GaAs (gallium(III) arsenide), silicon substituting for gallium complexed with oxygen substituting for arsenic ($\mathrm{Si_{Ga}}$–$\mathrm{O_{As}}$), charge -1, spin 1/2, about Cs symmetry, nucleus: Ga with 4 As at 2.46 to 2.48 Å, 4.48 Å from the atom with the most spin, mean of 2 alike by PBEsol on HSE06 geometries (remark: this charge is never the stable one; not a gapped ground state in this method) → net spin on the atom (in its Voronoi cell) 0.022 electrons
monoclinic HfO2 (P21/c), F on O's site next to S on O's site, charge 0, spin 1/2, on the O site with 3 Hf at a mean 2.08 Å and the O site with 3 Hf at a mean 2.08 Å, about C1 symmetry, nucleus: Hf with 7 O at 2.05 to 2.27 Å, 3.49 Å from the atom with the most spin by r²SCAN on HSE06 geometries (remark: this charge is never the stable one) → net spin on the atom (in its Voronoi cell) 0.015 electrons